Q: What does derived from a calculation of effective masses (r2SCAN on HSE06+D3's structure, without spin-orbit coupling) give for trigonal YCuTe2 (P3m1)?
A: The r2SCAN-calculated electron vs. hole anisotropy contrast is 4.6.

Task: estimate the derived from a calculation of effective masses (r2SCAN on HSE06+D3's structure, without spin-orbit coupling) result for orthorhombic BaYAgTe3 (Cmcm).
Answer: r2SCAN-calculated electron vs. hole anisotropy contrast 1.1